{"compound": "KCo2In9", "space_group": "P6/mmm", "method": "DFT (LDA)", "DOS within ~0.4 eV of E_F [states/eV per atom]": 0.302}
{"compound": "PtNi3Si4", "space_group": "R3, rhombohedral", "system": "Al_Si center (next to 6 Ni, 1 Pt and 6 Si), 6.25% Al-doped", "method": "DFT-PBEsol", "DOS within ~0.4 eV of E_F [states/eV per atom]": 0.386}
{"compound": "LiAuSn2", "space_group": "P-3m1, trigonal", "system": "Cd_Li center, 1/9 substitution", "method": "LAK", "DOS within ~0.4 eV of E_F [states/eV per atom]": 0.322}
{"compound": "AlBP2", "space_group": "Imm2, orthorhombic", "method": "DFT (LDA)", "DOS within ~0.4 eV of E_F [states/eV per atom]": 0.155}